Simulation summary

r2SCAN+U predicts that CrCmO₃ [Pnma] has a distance to the next valence band of its spin of 0.00 eV.

r2SCAN+U gives Ti₂V₂O₇ [C2/m] a distance to the next valence band of its spin of 0.00 eV.